Calculated properties

When an N vacancy near the Si3N4/GaN interface, polar faces of GaN (in GaN, 6.0 Å from interface 2 (GaN (000-1), N face, against Si3N4), 4 Ga neighbours) is calculated with DFT-HSE06 (remark: one site in one model), the minimum gallium–gallium separation across the vacancy in the -1 charge state is 2.65 Å.